binary-encounter-Bethe (BEB) theory on G0W0 levels//ωB97X-D3(BJ) gives gaseous MoCl (name: molybdenum monochloride) (remark: not checked against measurements) a peak electron-impact total ionization cross section (TICS) of 10.6 Å² and an energy of the electron-impact ionisation cross-section maximum of 62 eV.